DFT (r2SCAN) run on cubic Re-Ga compound Re₂₅Ga₄ in I4̄3m finished: calculated band gap = 0.00 eV
r2SCAN+rVV10 run on trigonal Li₂CaMg₂HfN₄ in P3̄m1, (011̄2) surface finished: surface energy = 1.18 J/m²
DFT (r2SCAN) run on rhombohedral Hg₂Pt₃S₈ (mercury platinum sulfide) in R3̄m finished: energy of formation = -0.27 eV per atom
DFT-PBEsol run on Ti5Pd25Te8 in I4/m, (001) surface finished: work function = 4.43 eV
DFT (r2SCAN) run on hexagonal Zr₇MoB₁₆ (zirconium molybdenum boride) in P6/mmm finished: shear modulus = 224 GPa, Young's modulus = 518 GPa
r2SCAN+U run on CuNiO2 in I41/amd finished: shear modulus = 84 GPa, Young's modulus = 218 GPa
G0W0 from r2SCAN (with r2SCAN's spin-orbit coupling added) run on monoclinic Zn₂₄Se₆S₁₇ in Pm finished: calculated least direct gap by G0W0 with spin-orbit coupling = 3.13 eV, calculated excess of the least direct gap over the band gap by G0W0 with spin-orbit coupling = 0.09 eV
DFT (r2SCAN) run on Sc2O2S in P63/mmc finished: shear modulus = 75 GPa, Young's modulus = 193 GPa